Calculated properties

r2SCAN predicts that Sr2Y2CP2 [Cc] has a ρ of 4.22 g/cm^3, a ΔE vs. competing phases of 201 meV/atom and an energy of cohesion of 4.67 eV per atom.

r2SCAN predicts that BaTa3Zn5 [P6mm] has a ρ of 9.85 g/cm^3, a ΔE vs. competing phases of 136 meV/atom, an energy of cohesion of 3.74 eV per atom and a DOS at the Fermi level of 0.54 per eV per atom.